DFT results

GGA-PBEsol run on Zn8Sn (space group I4/mmm, No. 139), on the lattice of Cu8Sn finished: mean density of states in a window of roughly ±0.2 eV centred on EF = 0.254 states/eV per atom
DFT-LDA run on Ga2AlPTe3 (space group Cm), on the lattice of Ga2AlPSe3 finished: mean density of states in a window of roughly ±0.2 eV centred on EF = 0.081 states/eV per atom
WC run on Ti5AgIn4 (space group P4/mmm, No. 123) finished: mean density of states in a window of roughly ±0.2 eV centred on EF = 0.908 states/eV per atom
TASK run on TiRu3Al5 (space group Imm2, No. 44), at 10 GPa finished: mean density of states in a window of roughly ±0.2 eV centred on EF = 0.352 states/eV per atom
HSE run on PtCuNi (space group P3m1) finished: mean density of states in a window of roughly ±0.2 eV centred on EF = 0.247 states/eV per atom, spin polarisation in the vicinity of the Fermi level = 9.29 %, largest atomic spin magnetic moment = 1.287 μ_B
r²SCAN run on ScTaCoSi2 (space group C2/m, No. 12), at 8 GPa finished: mean density of states in a window of roughly ±0.2 eV centred on EF = 0.592 states/eV per atom
HSE run on La2Sb2Te3 (space group R-3m, No. 166) finished: mean density of states in a window of roughly ±0.2 eV centred on EF = 0.685 states/eV per atom
r²SCAN run on CaIr2Pb7 (space group I4/mmm, No. 139) finished: mean density of states in a window of roughly ±0.2 eV centred on EF = 0.515 states/eV per atom, Voigt–Reuss–Hill shear modulus = 15.66 GPa, VRH Young's modulus = 43.52 GPa, C11 = 90.50 GPa, C12 = 67.71 GPa, C13 = 48.42 GPa
GGA-PBEsol run on MnFe5Pt2 (space group I4/mmm, No. 139) finished: mean density of states in a window of roughly ±0.2 eV centred on EF = 1.166 states/eV per atom, spin polarisation in the vicinity of the Fermi level = -31.53 %, largest atomic spin magnetic moment = 2.953 μ_B, magnetocrystalline anisotropy per atom (positive favours an easy axis over an easy plane) = 0.647 meV per atom, volumetric magnetocrystalline anisotropy Kmc (positive for easy axis, negative for easy plane) = 8.243 MJ/m³, orbital moment of the most magnetic element = 0.093 μ_B
r²SCAN run on Hf3SSeTe4 (space group P3m1), at 8 GPa finished: mean density of states in a window of roughly ±0.2 eV centred on EF = 0.232 states/eV per atom
TPSS run on PtSi2 (space group Pnnm, No. 58), on the lattice of PtGe2 finished: mean density of states in a window of roughly ±0.2 eV centred on EF = 0.377 states/eV per atom
r²SCAN run on RuCuAl4 (space group C2/m, No. 12), +1.5% uniaxial strain along [100] finished: mean density of states in a window of roughly ±0.2 eV centred on EF = 0.213 states/eV per atom, E_strain = 1.682 meV per atom, uniaxial tensile stress (negative in compression) = 2.453 GPa
r²SCAN run on Ni3Sn (space group P63/mmc) finished: mean density of states in a window of roughly ±0.2 eV centred on EF = 0.585 states/eV per atom
OFR2 run on LaCrC2 (space group Amm2, No. 38), at 2 GPa finished: mean density of states in a window of roughly ±0.2 eV centred on EF = 0.358 states/eV per atom, mean Fermi velocity ⟨vF⟩ = 3.270 10⁵ m/s, spin polarisation in the vicinity of the Fermi level = 25.89 %, largest atomic spin magnetic moment = 1.833 μ_B
r2SCAN-L run on FeCo4Cu3 (space group Pmmm, No. 47), +2% biaxial strain in the (100) plane finished: mean density of states in a window of roughly ±0.2 eV centred on EF = 0.734 states/eV per atom, spin polarisation in the vicinity of the Fermi level = -59.71 %, largest atomic spin magnetic moment = 2.734 μ_B
rSCAN run on Nb2SiC (space group P63/mmc, No. 194) finished: mean density of states in a window of roughly ±0.2 eV centred on EF = 0.328 states/eV per atom
GGA-PBEsol run on TaRhCoPt (space group Pmmm, No. 47) finished: mean density of states in a window of roughly ±0.2 eV centred on EF = 0.528 states/eV per atom, mean Fermi velocity ⟨vF⟩ = 3.266 10⁵ m/s, spin polarisation in the vicinity of the Fermi level = -20.88 %, Voigt–Reuss–Hill shear modulus = 156.6 GPa, VRH Young's modulus = 396.2 GPa, largest atomic spin magnetic moment = 0.671 μ_B
DFT-LDA run on Ta2Ir2Al (space group P4/mbm, No. 127) finished: mean density of states in a window of roughly ±0.2 eV centred on EF = 0.507 states/eV per atom
r²SCAN run on Ba2Cd4InSi3 (space group P-4m2) finished: mean density of states in a window of roughly ±0.2 eV centred on EF = 0.267 states/eV per atom
GGA-PBEsol run on CrMn2Pt (space group Fm-3m, No. 225) (remark: doubtful) finished: mean density of states in a window of roughly ±0.2 eV centred on EF = 1.023 states/eV per atom, mean Fermi velocity ⟨vF⟩ = 2.248 10⁵ m/s, spin polarisation in the vicinity of the Fermi level = 27.66 %, Voigt–Reuss–Hill shear modulus = 51.27 GPa, VRH Young's modulus = 137.1 GPa, C11 = 161.9 GPa
DFT-LDA run on SrIr2SiGe (space group I4mm, No. 107) finished: mean density of states in a window of roughly ±0.2 eV centred on EF = 0.274 states/eV per atom
DFT-LDA run on Zr2FeCo (space group P4/mmm, No. 123) finished: mean density of states in a window of roughly ±0.2 eV centred on EF = 0.896 states/eV per atom, mean Fermi velocity ⟨vF⟩ = 3.156 10⁵ m/s, spin polarisation in the vicinity of the Fermi level = 18.29 %, largest atomic spin magnetic moment = 0.561 μ_B
r²SCAN run on A15 Cr3Pt, +1.5% biaxial strain in the (111) plane finished: mean density of states in a window of roughly ±0.2 eV centred on EF = 1.434 states/eV per atom, E_strain = 4.392 meV per atom, average in-plane stress (tensile positive) = 3.859 GPa
r2SCAN+D3(BJ) run on VMoSe3Te (space group Cm, No. 8) finished: mean density of states in a window of roughly ±0.2 eV centred on EF = 0.444 states/eV per atom
GGA-PBEsol run on Ni2In-type MnFeGe (space group P63/mmc, No. 194) finished: mean density of states in a window of roughly ±0.2 eV centred on EF = 0.778 states/eV per atom, spin polarisation in the vicinity of the Fermi level = -1.45 %, largest atomic spin magnetic moment = 2.259 μ_B
GGA-PBEsol run on La3Ru2Pb3 (space group C2/m, No. 12) finished: mean density of states in a window of roughly ±0.2 eV centred on EF = 0.600 states/eV per atom, Voigt–Reuss–Hill shear modulus = 30.74 GPa, VRH Young's modulus = 80.68 GPa, νH = 0.312, isotropic aggregate VP = 3.371 km s⁻¹, aggregate shear-wave velocity VS = 1.762 km s⁻¹
AM05 run on AuCu2Al (space group P4/mmm) finished: mean density of states in a window of roughly ±0.2 eV centred on EF = 0.302 states/eV per atom, mean Fermi velocity ⟨vF⟩ = 10.46 10⁵ m/s
DFT-LDA run on Ti3Se2Te4 (space group P-6m2, No. 187) finished: mean density of states in a window of roughly ±0.2 eV centred on EF = 0.639 states/eV per atom
HSE run on MgZr8 (space group P6/mmm, No. 191) finished: mean density of states in a window of roughly ±0.2 eV centred on EF = 0.705 states/eV per atom
GGA-PBEsol run on Rh4NiCu5 (space group P3m1, No. 156), +1% biaxial strain in the (0001) plane, other dimensions held (remark: doubtful) finished: mean density of states in a window of roughly ±0.2 eV centred on EF = 1.080 states/eV per atom
BEEF-vdW run on NbRuFeIn (space group F-43m, No. 216) finished: mean density of states in a window of roughly ±0.2 eV centred on EF = 0.260 states/eV per atom, mean Fermi velocity ⟨vF⟩ = 1.786 10⁵ m/s
r²SCAN run on Au4Ga3Sb (space group I4/mmm) finished: mean density of states in a window of roughly ±0.2 eV centred on EF = 0.386 states/eV per atom